According to r2SCAN meta-GGA, the thorium iron boride Th2Fe3B6 [Cmmm] has a magnetization M of 0.00 μB per atom.
At the r2SCAN meta-GGA level, the (112) surface of LaZn3Si [I4mm] (remark: on the Si side of (112), C next to La, H to La and Si) shows a r2SCAN CH4* dissociation barrier of 1.49 eV, a r²SCAN barrier height Eb for dissociative chemisorption of gaseous CH4 of 1.263 eV and a r2SCAN TS energy for CH4 dissociation relative to the gas-phase molecule and clean surface of 1.26 eV.